Relaxed structures from a DFT study of an O vacancy near the interface of Al2O3 on As-terminated GaAs(001)

They can include metastable forms and reference structures, such as a clean host or a free molecule. Learned potentials proposed many of the starting structures, and made any amorphous part.

A periodic cell (Al56As56Ga48H4O77), relaxed in r2SCAN:
241
Lattice="11.3358 0 0 0 11.3358 0 -0.0883 -0.3394 31.3893" pbc="T T T"
As 9.628 3.468 0.049
As 3.65 3.528 0.267
As 1.116 6.522 0.268
As 7.545 7.301 0.312
As 0.875 0.395 0.385
H 0.05 5.465 0.506
As 10.324 10.016 0.551
As 4.859 10.144 0.744
As 6.568 0.58 0.929
Ga 8.575 5.273 1.406
Ga 11.161 2.507 1.629
Ga 2.704 5.261 1.696
Ga 5.383 2.668 1.766
Ga 0.035 8.06 1.815
Ga 5.9 8.166 1.882
Ga 2.759 11.007 1.893
Ga 8.577 10.927 2.088
As 7.078 3.958 3.016
As 4.239 6.726 3.057
As 9.844 6.664 3.129
As 1.318 3.837 3.16
As 9.941 1.147 3.305
As 4.127 1.153 3.294
As 1.444 9.47 3.255
As 7.147 9.521 3.461
Ga 5.652 5.311 4.51
Ga 8.415 2.555 4.592
Ga 11.273 5.278 4.572
Ga 2.87 8.056 4.629
Ga 0.008 10.953 4.644
Ga 2.714 2.528 4.695
Ga 8.552 8.024 4.728
Ga 5.607 11.02 4.676
As 7.055 1.098 6.041
As 4.231 3.93 6.011
As 9.859 3.905 6.047
As 1.399 6.664 6.014
As 1.379 1.035 6.092
As 7.034 6.66 6.059
As 4.217 9.541 6.052
As 9.949 9.52 6.067
Ga 8.488 10.962 7.432
Ga 5.624 2.502 7.45
Ga 11.271 2.455 7.465
Ga 2.814 5.297 7.47
Ga 8.456 5.281 7.499
Ga 0.025 8.099 7.467
Ga 5.648 8.129 7.46
Ga 2.808 10.953 7.498
As 9.88 1.026 8.886
As 4.238 1.062 8.877
As 1.385 3.863 8.869
As 7.039 3.871 8.908
As 4.224 6.725 8.886
As 9.907 6.705 8.877
As 1.405 9.513 8.906
As 7.079 9.543 8.86
Ga 8.46 2.437 10.304
Ga 2.806 2.463 10.305
Ga 5.637 5.317 10.311
Ga 11.302 5.267 10.301
Ga 2.825 8.12 10.341
Ga 8.488 8.118 10.294
Ga 11.293 10.918 10.301
Ga 5.68 10.983 10.278
As 1.39 1.003 11.679
As 4.227 3.905 11.722
As 9.851 3.868 11.715
As 1.395 6.665 11.724
As 7.089 6.697 11.734
As 9.868 9.515 11.748
As 4.281 9.567 11.694
As 7.085 1.026 11.751
Ga 11.255 2.388 13.056
Ga 5.687 2.514 13.114
Ga 11.274 8.039 13.126
Ga 5.709 8.172 13.114
Ga 2.86 10.975 13.105
Ga 2.806 5.282 13.193
Ga 8.451 5.256 13.214
Ga 8.476 10.93 13.214
As 1.401 9.503 14.405
As 4.244 1.158 14.49
As 1.336 3.742 14.469
As 4.299 6.789 14.53
As 9.908 1.032 14.585
As 9.874 6.653 14.631
As 7.027 3.851 14.686
As 7.043 9.531 14.669
Ga 11.213 5.027 15.949
Ga 2.811 8.194 15.909
Ga 0.112 10.959 15.887
Ga 5.588 11.079 15.936
Ga 2.791 2.477 16.007
Ga 8.507 2.402 16.094
Ga 5.515 5.294 16.061
Ga 8.561 8.179 16.115
As 1.9 6.087 17.011
As 10.452 9.215 17.185
As 3.668 10.164 17.221
As 1.827 0.6 17.392
As 3.68 4.348 17.443
As 7.04 0.944 17.533
As 7.088 6.683 17.513
As 10.142 3.477 17.563
H 6.026 2.061 17.79
H 1.453 6.362 18.428
Al 8.743 5.16 18.512
Al 9.999 9.776 19.419
Al 4.173 10.133 19.63
O 9.656 5.981 19.804
Al 6.858 6.449 19.944
O 7.536 4.71 20.05
O 8.349 10.102 20.048
O 5.268 0.247 20.094
O 10.885 8.26 20.07
Al 7.223 0.136 20.226
O 2.457 10.384 20.169
O 2.683 1.968 20.262
O 2.29 7.527 20.253
Al 1.407 0.581 20.396
O 5.367 3.206 20.426
Al 1.18 9.057 20.399
O -0.032 10.653 20.419
O 8.177 1.695 20.468
O 5.165 6.266 20.511
Al 4.388 1.739 20.583
O 0.219 2.013 20.594
O 0.478 4.684 20.598
Al 4.099 7.75 20.618
Al 7.134 3.155 20.76
O 2.878 4.652 20.821
Al 1.686 5.954 20.817
Al 1.573 3.271 20.937
O 7.807 7.605 20.892
Al 10.138 4.821 21.04
Al 9.633 7.415 21.038
Al 9.924 1.687 21.203
Al 4.581 4.696 21.165
Al 7.83 9.221 21.808
O 9.571 3.35 21.917
O 7.207 10.939 22.063
O 9.566 8.96 22.167
O 1.049 9.087 22.178
O 1.701 0.648 22.291
O 9.896 6.078 22.272
O 4.351 1.673 22.359
O 3.808 7.704 22.412
Al 10.911 10.182 22.359
O 10.09 0.47 22.457
O 6.962 2.935 22.547
O 1.385 6.387 22.528
O 1.45 3.478 22.89
O 4.846 4.513 22.874
Al 3.329 0.388 23.032
Al 2.12 7.963 22.982
O 4.043 10.226 23.039
O 6.675 8.565 23.156
Al 4.927 8.816 23.251
Al 5.412 2.604 23.437
Al 8.515 3.104 23.36
Al 1.307 1.834 23.578
Al 7.505 0.243 23.701
Al 1.339 5.094 23.733
Al 9.575 5.96 23.988
O 8.609 1.598 24.183
O 11.194 10.404 24.168
O 6.007 0.937 24.346
O 8.502 4.53 24.341
O 8.75 7.424 24.448
Al 10.018 0.461 24.534
O 2.7 1.159 24.505
O 11.259 1.863 24.61
Al 4.622 5.065 24.603
O 2.793 5.599 24.617
O 8.645 10.465 24.557
O 11.136 5.389 24.706
O 2.064 8.502 24.657
Al 6.737 7.689 24.809
O 4.937 8.251 24.932
O 4.967 3.322 24.96
O 6.301 5.945 25.009
Al 9.109 8.932 25.321
Al 0.778 9.554 25.357
Al 7.507 4.896 25.827
Al 3.491 9.015 25.787
Al 5.613 0.375 25.99
O 4.242 10.611 25.968
Al 2.846 0.564 26.191
O 7.569 8.55 26.251
O 10.729 8.781 26.26
Al -0.024 2.016 26.394
Al 2.772 6.039 26.399
O 1.889 10.376 26.383
O 10.288 0.552 26.502
O 4.197 5.058 26.508
Al 10.856 5.145 26.546
O 8.995 5.636 26.583
Al 4.749 3.393 26.735
O 4.464 1.53 26.84
O 1.701 1.9 26.823
O 6.987 0.076 26.932
O 10.613 3.485 26.996
O 6.582 3.837 26.96
O 1.187 5.605 26.989
O 3.184 7.701 26.963
Al 7.713 8.428 27.976
Al 11.128 8.705 28.081
Al 10.333 0.333 28.272
O 3.762 3.169 28.428
Al 8.839 5.686 28.367
O 7.425 6.76 28.476
Al 6.947 0.155 28.649
Al 1.728 2.382 28.573
O 10.565 5.559 28.609
O 9.414 8.623 28.596
O 11.21 1.781 28.741
Al 6.835 3.587 28.738
O 1.052 7.643 28.672
O 0.197 10.358 28.655
Al 4.448 1.412 28.75
Al 2.974 7.731 28.756
O 8.503 4.054 28.88
Al 1.066 5.76 28.917
O 5.149 -0.219 29.009
O 6.247 1.949 28.992
O 8.809 0.031 29.113
O 2.662 0.904 29.062
Al 10.541 3.54 29.068
O 2.93 5.92 29.089
O 1.059 3.915 29.16
O 7.117 9.55 29.223
O 4.855 7.81 29.285
O 5.68 4.874 29.39
O 2.951 9.448 29.374
Al 3.924 4.505 29.638
Al 1.752 10.759 29.552
Al 6.117 6.587 29.734
Al 4.765 9.563 29.742
Al 8.813 9.741 29.947
H 6.862 0.405 30.863

A periodic cell (Al56As56Ga48H4O77, charge -1, net moment 1 μB), relaxed in r2SCAN:
241
Lattice="11.3358 0 0 0 11.3358 0 -0.0883 -0.3394 31.3893" pbc="T T T"
As 9.656 3.44 0.05
As 3.67 3.537 0.271
As 1.113 6.531 0.265
As 7.516 7.221 0.308
As 1.098 0.501 0.417
H 0.056 5.47 0.519
As 10.271 10.04 0.497
As 4.914 10.136 0.732
As 6.601 0.587 0.918
Ga 8.58 5.234 1.396
Ga 11.255 2.47 1.567
Ga 2.719 5.28 1.687
Ga 11.317 8.127 1.738
Ga 5.419 2.668 1.752
Ga 5.926 8.158 1.873
Ga 2.864 11.061 1.883
Ga 8.6 10.9 2.044
As 7.107 3.945 3.027
As 1.346 3.841 3.148
As 4.257 6.734 3.058
As 9.87 6.668 3.104
As 1.477 9.491 3.193
As 9.973 1.141 3.258
As 4.207 1.166 3.323
As 7.169 9.521 3.453
Ga 5.679 5.319 4.495
Ga 11.302 5.291 4.544
Ga 8.47 2.539 4.57
Ga 2.873 8.081 4.595
Ga 0.046 10.961 4.591
Ga 2.751 2.539 4.678
Ga 8.586 8.03 4.703
Ga 5.661 11.021 4.685
As 7.11 1.101 6.046
As 4.265 3.94 6.009
As 9.896 3.913 6.032
As 1.429 6.675 6.001
As 7.066 6.671 6.048
As 4.241 9.546 6.042
As 9.985 9.538 6.043
As 1.408 1.041 6.071
Ga 5.666 2.509 7.433
Ga 11.31 2.466 7.443
Ga 0.054 8.116 7.435
Ga 5.678 8.141 7.442
Ga 8.534 10.972 7.43
Ga 2.849 5.313 7.455
Ga 8.494 5.291 7.475
Ga 2.84 10.966 7.475
As 9.924 1.046 8.89
As 4.275 1.071 8.865
As 1.422 3.873 8.862
As 7.08 3.882 8.896
As 4.261 6.739 8.884
As 9.94 6.726 8.858
As 1.432 9.528 8.887
As 7.11 9.554 8.858
Ga 2.848 2.471 10.29
Ga 8.5 2.462 10.3
Ga 0.003 5.294 10.272
Ga 5.687 5.33 10.294
Ga 2.849 8.139 10.316
Ga 8.527 8.133 10.28
Ga 0 10.931 10.289
Ga 5.707 10.995 10.272
As 1.43 1.014 11.676
As 7.129 1.035 11.743
As 4.276 3.918 11.705
As 9.884 3.925 11.707
As 1.428 6.683 11.715
As 7.13 6.719 11.73
As 9.907 9.533 11.743
As 4.282 9.588 11.689
Ga 11.286 2.426 13.007
Ga 5.73 2.524 13.095
Ga -0.025 8.061 13.116
Ga 5.723 8.193 13.075
Ga 2.87 10.984 13.134
Ga 2.862 5.305 13.163
Ga 8.497 5.307 13.235
Ga 8.526 10.954 13.218
As 1.416 3.741 14.419
As 9.991 1.069 14.549
As 4.3 1.157 14.482
As 4.355 6.793 14.521
As 1.428 9.467 14.462
As 7.053 9.528 14.627
As 7.086 3.857 14.665
As 9.942 6.712 14.69
Ga 0.002 5.031 15.896
Ga 2.91 8.198 15.932
Ga 0.164 10.957 15.903
Ga 5.666 11.104 15.94
Ga 2.848 2.47 15.982
Ga 5.575 5.272 16.031
Ga 8.553 2.402 16.079
Ga 8.556 8.243 16.139
As 2.007 6.063 17.011
As 9.623 10.145 17.16
As 3.73 10.189 17.233
As 1.88 0.614 17.385
As 3.764 4.316 17.432
As 10.236 3.51 17.52
As 7.05 1.022 17.551
As 7.07 6.67 17.562
H 5.969 2.125 17.704
Al 9.09 5.48 18.119
H 1.526 6.287 18.428
Al 9.977 9.847 19.45
O 9.641 6.095 19.669
Al 4.168 10.132 19.663
O 10.885 8.319 19.947
O 5.247 0.266 20.118
Al 6.973 6.335 20.056
O 8.32 10.132 20.112
O 2.444 10.406 20.168
Al 7.193 0.16 20.292
O 2.642 2.001 20.299
O 2.244 7.516 20.252
Al 1.388 0.603 20.439
Al 1.178 9.078 20.4
O -0.035 10.677 20.443
O 8.145 1.708 20.531
O 5.37 3.234 20.464
O 5.196 6.238 20.501
Al 4.358 1.767 20.601
O 0.172 2.006 20.6
O 0.31 4.696 20.631
O 7.735 4.742 20.568
Al 4.085 7.708 20.603
O 2.791 4.679 20.806
Al 1.559 5.954 20.817
Al 7.115 3.155 20.917
Al 9.832 4.815 20.94
O 7.819 7.643 20.879
Al 1.466 3.302 20.955
Al 9.646 7.468 20.984
Al 4.514 4.712 21.181
Al 9.895 1.694 21.267
Al 7.829 9.232 21.823
O 9.56 3.32 22.003
O 9.59 8.97 22.132
O 7.179 10.943 22.116
O 9.812 6.1 22.188
O 1.031 9.078 22.171
O 1.66 0.639 22.317
O 4.318 1.658 22.374
O 3.786 7.681 22.398
Al 10.915 10.198 22.386
O 10.066 0.461 22.494
O 1.329 6.394 22.534
O 6.927 2.858 22.668
O 1.412 3.468 22.902
O 4.787 4.532 22.88
Al 3.294 0.37 23.044
Al 2.099 7.95 22.982
O 4.011 10.21 23.004
O 6.651 8.55 23.144
Al 4.901 8.804 23.236
Al 8.505 3.075 23.436
Al 5.374 2.53 23.501
Al 1.28 1.831 23.617
Al 1.29 5.091 23.73
Al 7.487 0.23 23.756
Al 9.537 5.961 23.914
O 11.182 10.386 24.188
O 8.592 1.57 24.265
O 5.967 0.903 24.381
O 8.475 4.542 24.351
O 8.733 7.418 24.431
O 2.681 1.137 24.521
Al 10.003 0.434 24.593
Al 4.572 5.057 24.603
O 2.74 5.599 24.623
O 8.63 10.431 24.574
O 11.238 1.838 24.655
O 11.082 5.394 24.674
O 2.042 8.501 24.654
Al 6.704 7.68 24.801
O 4.906 8.251 24.919
O 4.887 3.309 24.966
O 6.265 5.942 25.008
Al 9.088 8.899 25.346
Al 0.752 9.533 25.384
Al 7.484 4.917 25.836
Al 3.462 9.001 25.793
Al 5.577 0.349 26.024
O 4.208 10.594 25.986
Al 2.813 0.557 26.221
O 7.533 8.52 26.244
O 10.704 8.763 26.283
Al 2.726 6.03 26.413
O 1.858 10.367 26.397
O 10.259 0.512 26.532
Al -0.066 1.995 26.455
O 4.159 5.057 26.505
Al 10.805 5.145 26.518
O 8.968 5.651 26.605
Al 4.711 3.392 26.741
O 4.444 1.523 26.845
O 1.678 1.914 26.812
O 6.969 0.05 26.934
O 6.554 3.83 26.938
O 10.566 3.491 26.983
O 1.127 5.613 26.98
O 3.15 7.694 26.965
Al 7.667 8.4 27.971
Al 11.089 8.702 28.123
Al 10.296 0.296 28.314
O 3.723 3.164 28.424
Al 8.813 5.683 28.392
O 7.383 6.736 28.477
Al 1.726 2.383 28.562
O 9.36 8.61 28.593
Al 6.925 0.145 28.652
O 11.175 1.775 28.694
Al 6.81 3.58 28.718
O 10.533 5.544 28.651
O 1.024 7.638 28.685
O 0.186 10.349 28.696
Al 4.43 1.408 28.751
Al 2.95 7.726 28.766
O 8.473 4.043 28.88
Al 1.029 5.755 28.928
O 5.131 -0.217 29.013
O 2.656 0.888 28.992
O 6.226 1.946 28.975
O 8.755 -0.019 29.126
Al 10.515 3.541 29.07
O 1.037 3.902 29.148
O 2.897 5.905 29.059
O 7.025 9.508 29.204
O 4.824 7.776 29.289
O 5.645 4.852 29.352
O 2.957 9.442 29.379
Al 3.896 4.503 29.633
Al 1.766 10.764 29.578
Al 6.08 6.552 29.742
Al 4.796 9.54 29.727
Al 8.711 9.677 29.997
H 6.901 0.428 30.854

A periodic cell (Al56As56Ga48H4O77), relaxed in HSE06:
241
Lattice="11.3358 0 0 0 11.3358 0 -0.0883 -0.3394 31.3893" pbc="T T T"
As 9.627 3.476 0.025
As 1.107 6.507 0.247
As 3.642 3.528 0.251
As 7.557 7.33 0.298
As 0.865 0.393 0.376
H 0.043 5.452 0.502
As 10.33 10.03 0.542
As 4.861 10.152 0.739
As 6.559 0.578 0.92
Ga 8.579 5.287 1.384
Ga 11.161 2.525 1.614
Ga 2.707 5.268 1.681
Ga 5.383 2.677 1.751
Ga 0.035 8.061 1.791
Ga 5.901 8.167 1.869
Ga 2.754 11.011 1.885
Ga 8.575 10.933 2.077
As 7.081 3.968 2.998
As 4.238 6.731 3.045
As 1.321 3.843 3.147
As 9.842 6.672 3.114
As 1.438 9.471 3.243
As 4.127 1.158 3.279
As 9.942 1.156 3.288
As 7.143 9.528 3.449
Ga 5.651 5.315 4.499
Ga 8.412 2.561 4.58
Ga 11.271 5.283 4.562
Ga 2.868 8.06 4.62
Ga 0.002 10.959 4.633
Ga 2.711 2.531 4.687
Ga 8.548 8.031 4.72
Ga 5.604 11.026 4.666
As 7.053 1.103 6.034
As 4.229 3.935 6.003
As 9.857 3.91 6.04
As 1.397 6.668 6.008
As 4.215 9.545 6.046
As 1.374 1.038 6.086
As 7.03 6.665 6.052
As 9.938 9.533 6.061
Ga 5.621 2.505 7.445
Ga 8.478 10.972 7.44
Ga 11.266 2.459 7.463
Ga 2.811 5.3 7.47
Ga 8.453 5.285 7.494
Ga 0.018 8.108 7.453
Ga 5.643 8.133 7.46
Ga 2.804 10.956 7.494
As 9.875 1.037 8.898
As 4.235 1.065 8.875
As 1.381 3.864 8.873
As 7.035 3.874 8.906
As 4.221 6.729 8.892
As 9.902 6.717 8.868
As 1.394 9.518 8.899
As 7.068 9.549 8.87
Ga 2.804 2.459 10.311
Ga 8.454 2.455 10.32
Ga 5.638 5.317 10.318
Ga 11.297 5.283 10.293
Ga 2.807 8.123 10.337
Ga 8.485 8.122 10.298
Ga 11.289 10.919 10.306
Ga 5.663 10.988 10.292
As 1.383 1.004 11.691
As 4.222 3.906 11.729
As 9.838 3.916 11.723
As 1.387 6.666 11.734
As 7.088 6.702 11.744
As 4.236 9.578 11.701
As 7.083 1.027 11.759
As 9.865 9.517 11.758
Ga 11.242 2.419 13.03
Ga 5.685 2.515 13.12
Ga 11.261 8.033 13.138
Ga 5.682 8.181 13.087
Ga 2.801 5.28 13.205
Ga 8.479 10.938 13.233
Ga 2.822 10.97 13.154
Ga 8.45 5.291 13.265
As 4.251 1.142 14.503
As 1.337 3.734 14.476
As 4.312 6.776 14.529
As 1.38 9.449 14.475
As 9.947 1.05 14.562
As 7.022 9.503 14.639
As 7.042 3.836 14.699
As 9.902 6.682 14.714
Ga 2.85 8.158 15.935
Ga 0.114 10.934 15.921
Ga 5.617 11.064 15.94
Ga 2.8 2.457 16.005
Ga 11.226 4.995 15.984
Ga 8.512 2.36 16.111
Ga 5.532 5.273 16.054
Ga 8.537 8.207 16.15
As 1.946 6.034 17.018
As 3.672 10.164 17.222
As 9.548 10.154 17.158
As 1.844 0.579 17.404
As 3.708 4.317 17.438
As 7.087 6.666 17.52
As 6.998 0.973 17.564
As 10.142 3.45 17.587
H 5.914 2.07 17.738
H 1.527 6.319 18.441
Al 8.736 5.138 18.512
Al 9.967 9.798 19.43
Al 4.159 10.122 19.631
O 9.669 5.971 19.788
Al 6.855 6.436 19.948
O 10.869 8.28 19.941
O 5.249 0.23 20.111
O 7.541 4.7 20.052
O 8.307 10.077 20.098
Al 7.206 0.133 20.24
O 2.437 10.364 20.16
O 2.682 1.955 20.27
O 2.273 7.509 20.256
Al 1.406 0.571 20.402
O 5.373 3.195 20.435
Al 1.164 9.048 20.391
O -0.042 10.646 20.43
O 8.181 1.683 20.483
O 5.161 6.255 20.514
Al 4.387 1.732 20.587
O 0.222 2 20.604
O 0.487 4.672 20.603
Al 4.091 7.741 20.611
Al 7.141 3.145 20.761
O 2.885 4.63 20.828
Al 1.701 5.931 20.831
Al 1.574 3.255 20.948
O 7.811 7.587 20.884
Al 10.145 4.818 21.031
Al 9.636 7.415 20.988
Al 9.924 1.683 21.208
Al 4.587 4.683 21.171
Al 7.834 9.218 21.793
O 9.572 3.351 21.91
O 9.584 8.945 22.119
O 7.198 10.937 22.081
O 9.909 6.087 22.248
O 1.021 9.05 22.161
O 1.709 0.635 22.292
Al 10.908 10.177 22.349
O 4.353 1.673 22.363
O 3.808 7.704 22.404
O 10.094 0.465 22.46
O 6.967 2.935 22.547
O 1.398 6.371 22.533
O 1.45 3.465 22.894
O 4.85 4.503 22.877
Al 3.339 0.385 23.033
Al 2.121 7.955 22.967
O 4.038 10.219 23.025
O 6.675 8.554 23.141
Al 4.929 8.816 23.241
Al 5.417 2.606 23.434
Al 8.518 3.105 23.354
Al 1.311 1.82 23.575
Al 7.511 0.246 23.703
Al 1.343 5.082 23.735
Al 9.582 5.963 23.965
O 8.619 1.599 24.177
O 11.193 10.389 24.155
O 6.015 0.941 24.346
O 8.504 4.537 24.326
O 8.765 7.426 24.436
Al 10.024 0.455 24.521
O 2.702 1.154 24.501
O -0.067 1.847 24.61
Al 4.624 5.057 24.604
O 2.795 5.583 24.617
O 2.066 8.5 24.638
O 8.653 10.464 24.551
O 11.135 5.38 24.694
Al 6.74 7.692 24.798
O 4.943 8.261 24.922
O 4.979 3.32 24.959
O 6.303 5.95 25
Al 9.118 8.93 25.312
Al 0.781 9.547 25.343
Al 7.509 4.902 25.813
Al 3.488 9.019 25.771
Al 5.611 0.377 25.984
O 4.242 10.614 25.955
Al 2.85 0.556 26.182
O 7.582 8.544 26.239
O 10.736 8.781 26.25
Al -0.02 2.003 26.392
Al 2.775 6.034 26.394
O 1.901 10.36 26.363
O 10.293 0.546 26.498
O 4.201 5.054 26.497
Al 10.857 5.136 26.534
O 9 5.625 26.571
Al 4.759 3.392 26.731
O 4.463 1.528 26.831
O 1.703 1.881 26.821
O 6.98 0.07 26.923
O 3.186 7.7 26.946
O 10.625 3.477 26.988
O 6.586 3.846 26.951
O 1.186 5.605 26.973
Al 7.727 8.427 27.964
Al 11.135 8.708 28.07
Al 10.336 0.33 28.265
O 3.785 3.17 28.414
Al 8.84 5.675 28.351
O 7.438 6.762 28.467
Al 6.948 0.15 28.635
Al 1.721 2.368 28.566
O 10.567 5.547 28.592
O 9.424 8.627 28.585
O 0.204 10.358 28.646
Al 4.456 1.414 28.737
O 11.214 1.777 28.732
Al 6.831 3.591 28.726
O 1.055 7.641 28.657
Al 2.975 7.732 28.738
O 8.497 4.054 28.873
Al 1.07 5.757 28.896
O 5.153 -0.218 29.007
O 6.251 1.949 28.976
O 8.81 0.03 29.101
O 2.669 0.906 29.06
Al 10.553 3.544 29.053
O 1.069 3.91 29.14
O 2.933 5.921 29.067
O 7.127 9.549 29.204
O 4.854 7.814 29.278
O 5.684 4.882 29.387
O 2.95 9.447 29.365
Al 1.756 10.761 29.547
Al 3.928 4.507 29.621
Al 6.124 6.597 29.723
Al 4.759 9.565 29.735
Al 8.815 9.742 29.933
H 6.851 0.408 30.855

A periodic cell (Al56As56Ga48H4O77), relaxed in HSE06:
241
Lattice="11.3358 0 0 0 11.3358 0 -0.0883 -0.3394 31.3893" pbc="T T T"
As 9.626 3.47 0.028
As 3.641 3.523 0.255
As 1.105 6.502 0.251
As 7.561 7.329 0.3
As 0.868 0.392 0.38
H 0.041 5.448 0.508
As 10.333 10.029 0.545
As 4.864 10.15 0.743
As 6.562 0.575 0.924
Ga 8.582 5.285 1.384
Ga 11.164 2.521 1.615
Ga 2.709 5.266 1.683
Ga 5.386 2.676 1.752
Ga 0.037 8.06 1.792
Ga 5.905 8.165 1.873
Ga 2.758 11.01 1.885
Ga 8.579 10.93 2.08
As 7.084 3.966 2.998
As 4.242 6.728 3.046
As 1.323 3.841 3.149
As 9.846 6.669 3.114
As 1.443 9.469 3.241
As 4.13 1.157 3.28
As 9.946 1.154 3.291
As 7.147 9.525 3.453
Ga 5.655 5.312 4.499
Ga 8.415 2.56 4.58
Ga 11.274 5.282 4.562
Ga 2.872 8.059 4.62
Ga 0.009 10.956 4.632
Ga 2.715 2.529 4.687
Ga 8.555 8.026 4.72
Ga 5.607 11.025 4.666
As 7.057 1.103 6.032
As 4.234 3.933 6.003
As 9.86 3.909 6.039
As 1.4 6.667 6.006
As 4.218 9.545 6.045
As 1.38 1.036 6.085
As 7.036 6.662 6.051
As 9.95 9.524 6.059
Ga 5.626 2.504 7.446
Ga 8.488 10.966 7.426
Ga 11.272 2.458 7.459
Ga 2.816 5.3 7.465
Ga 8.458 5.283 7.495
Ga 0.027 8.102 7.462
Ga 5.649 8.131 7.455
Ga 2.809 10.955 7.495
As 9.881 1.029 8.884
As 4.239 1.065 8.876
As 1.386 3.866 8.866
As 7.04 3.873 8.907
As 4.225 6.728 8.884
As 9.908 6.709 8.876
As 1.406 9.516 8.906
As 7.08 9.547 8.858
Ga 8.46 2.44 10.306
Ga 2.806 2.467 10.306
Ga 5.638 5.32 10.312
Ga 11.304 5.27 10.302
Ga 2.826 8.122 10.343
Ga 8.488 8.121 10.294
Ga 11.293 10.921 10.302
Ga 5.68 10.986 10.278
As 1.391 1.006 11.683
As 4.226 3.908 11.727
As 9.852 3.871 11.719
As 1.396 6.667 11.729
As 7.091 6.699 11.737
As 4.282 9.57 11.698
As 7.085 1.028 11.756
As 9.868 9.519 11.752
Ga 11.255 2.391 13.062
Ga 5.687 2.517 13.119
Ga 11.272 8.041 13.132
Ga 5.713 8.175 13.118
Ga 2.86 10.978 13.111
Ga 2.807 5.286 13.202
Ga 8.452 5.258 13.22
Ga 8.476 10.933 13.223
As 1.398 9.509 14.413
As 4.242 1.16 14.5
As 1.335 3.747 14.479
As 4.3 6.796 14.535
As 9.905 1.037 14.597
As 9.871 6.657 14.642
As 7.028 3.853 14.695
As 7.044 9.533 14.682
Ga 2.804 8.195 15.913
Ga 0.107 10.963 15.899
Ga 5.586 11.082 15.948
Ga 2.789 2.479 16.014
Ga 11.208 5.031 15.959
Ga 8.504 2.407 16.11
Ga 5.516 5.299 16.063
Ga 8.563 8.184 16.131
As 1.91 6.082 17.006
As 10.472 9.202 17.197
As 3.654 10.174 17.225
As 1.834 0.596 17.401
As 3.676 4.359 17.439
As 7.091 6.678 17.521
As 7.031 0.952 17.551
As 10.146 3.478 17.577
H 6.017 2.069 17.803
H 1.489 6.381 18.424
Al 8.739 5.155 18.524
Al 9.993 9.77 19.429
Al 4.16 10.13 19.633
O 9.648 5.975 19.821
Al 6.853 6.445 19.952
O 8.343 10.1 20.048
O 5.26 0.24 20.1
O 7.526 4.705 20.051
O 10.875 8.256 20.078
Al 7.221 0.136 20.228
O 2.444 10.376 20.172
O 2.679 1.963 20.274
O 2.279 7.517 20.268
Al 1.404 0.576 20.407
O 5.365 3.199 20.434
Al 1.169 9.052 20.409
O -0.039 10.648 20.431
O 8.177 1.692 20.476
O 5.16 6.262 20.521
Al 4.384 1.733 20.592
O 0.217 2.007 20.605
O 0.48 4.68 20.612
Al 4.091 7.747 20.622
Al 7.133 3.152 20.763
O 2.876 4.642 20.836
Al 1.689 5.945 20.84
O 7.8 7.604 20.897
Al 1.57 3.264 20.953
Al 9.624 7.412 21.047
Al 10.141 4.822 21.053
Al 9.922 1.686 21.212
Al 4.58 4.689 21.173
Al 7.826 9.22 21.808
O 9.566 3.35 21.917
O 7.209 10.936 22.062
O 9.558 8.959 22.168
O 1.039 9.08 22.185
O 1.703 0.647 22.297
O 9.894 6.077 22.283
O 4.351 1.671 22.366
O 3.807 7.708 22.415
Al 10.903 10.178 22.359
O 10.091 0.468 22.462
O 6.962 2.934 22.547
O 1.388 6.383 22.544
O 1.443 3.473 22.901
O 4.845 4.502 22.88
Al 3.33 0.387 23.037
Al 2.12 7.963 22.981
O 4.036 10.225 23.036
O 6.67 8.567 23.158
Al 4.923 8.821 23.256
Al 5.413 2.607 23.436
Al 8.511 3.104 23.359
Al 1.305 1.828 23.582
Al 7.51 0.245 23.696
Al 1.337 5.089 23.744
Al 9.572 5.956 23.999
O 8.613 1.598 24.177
O 11.188 10.396 24.167
O 6.014 0.935 24.343
O 8.495 4.528 24.341
Al 10.019 0.459 24.53
O 2.698 1.159 24.506
O 8.752 7.423 24.452
O 11.262 1.853 24.617
Al 4.621 5.056 24.608
O 2.793 5.587 24.622
O 8.646 10.469 24.557
O 11.133 5.38 24.712
O 2.063 8.501 24.654
Al 6.735 7.694 24.81
O 4.938 8.261 24.935
O 4.982 3.32 24.963
O 6.298 5.951 25.009
Al 9.112 8.934 25.316
Al 0.777 9.551 25.352
Al 7.5 4.899 25.824
Al 3.484 9.021 25.784
Al 5.61 0.377 25.985
O 4.24 10.616 25.961
Al 2.848 0.56 26.187
O 7.576 8.552 26.248
O 10.731 8.783 26.257
Al -0.022 2.004 26.4
Al 2.774 6.036 26.4
O 1.898 10.365 26.372
O 10.289 0.549 26.506
O 4.197 5.052 26.501
Al 10.857 5.135 26.551
O 8.996 5.623 26.577
Al 4.756 3.392 26.736
O 4.463 1.529 26.835
O 1.701 1.885 26.826
O 6.978 0.077 26.928
O 10.621 3.476 27.002
O 6.58 3.845 26.962
O 1.189 5.603 26.984
O 3.185 7.7 26.956
Al 7.724 8.427 27.972
Al 11.132 8.706 28.077
Al 10.335 0.329 28.272
O 3.782 3.169 28.42
Al 8.837 5.676 28.357
O 7.434 6.761 28.47
Al 6.946 0.151 28.64
Al 1.722 2.369 28.572
O 10.566 5.55 28.592
O 9.421 8.625 28.593
Al 4.455 1.414 28.742
O 11.216 1.774 28.739
Al 6.828 3.591 28.736
O 1.053 7.641 28.666
Al 2.974 7.731 28.747
O 0.202 10.356 28.652
O 8.493 4.056 28.881
Al 1.07 5.757 28.906
O 5.152 -0.219 29.011
O 6.249 1.949 28.985
O 8.809 0.029 29.107
O 2.669 0.905 29.063
Al 10.553 3.54 29.059
O 1.067 3.909 29.148
O 2.932 5.921 29.079
O 7.125 9.55 29.211
O 4.854 7.813 29.284
O 5.682 4.882 29.396
O 2.95 9.446 29.372
Al 1.755 10.76 29.549
Al 3.926 4.506 29.629
Al 6.123 6.596 29.729
Al 4.761 9.564 29.739
Al 8.813 9.741 29.94
H 6.854 0.404 30.859
